Simulation summary

AgCl in P42/mnm, (100) surface, 3.5 Å film by HSE12 (remark: doubtful: it includes the strain energy of another functional's geometry) → γ_surf 0.07 J/m^2
Mg2B in C2/m, (100) surface, 10.8 Å film by optB86b-vdW (remark: doubtful: it includes the strain energy of another functional's geometry) → γ_surf 1.21 J/m^2
Ta4CS5 in C2/m, (100) surface, 14.6 Å film by r2SCAN → γ_surf 0.29 J/m^2
(001) Ta2Ti2C3 surface in C2/m, #12, 15.5 Å thick film by r²SCAN+SOC → γ_surf 2.39 J/m^2
(101) Pd4RhY5 surface in P4/mmm, #123, 13.5 Å thick film by r2SCAN → γ_surf 1.45 J/m^2
Rb2TeCl6 in I4/m, (101) surface, 5.9 Å film by r2SCAN → γ_surf 0.08 J/m^2
(110) CrMo2W surface in P4/mmm, #123, 8.7 Å thick film by MS-PBEl (remark: doubtful: it includes the strain energy of another functional's geometry) → γ_surf 3.16 J/m^2
(11-20) Zr4C2SbS surface in P-6m2, #187, 8.5 Å thick film by r²SCAN+SOC (remark: doubtful: it includes the strain energy of another functional's geometry) → γ_surf 1.97 J/m^2
(100) Ga7Cu2Sr3 surface in C2/m, #12, 4.6 Å thick film by optB88-vdW (remark: doubtful: it includes the strain energy of another functional's geometry) → γ_surf 0.85 J/m^2
(010) Ni6PdCo3 surface in P21/m, #11, 3.5 Å thick film by MACE-MPA-0 (machine-learned potential) → γ_surf 2.13 J/m^2
(001) AlGa2InIrCa surface in Pmma, #51, 21.3 Å thick film by HSE06 (remark: doubtful: it includes the strain energy of another functional's geometry) → γ_surf 1.10 J/m^2
(001) CuNi surface in C2/m, #12, 17.0 Å thick film by EAM (force field) → γ_surf 1.73 J/m^2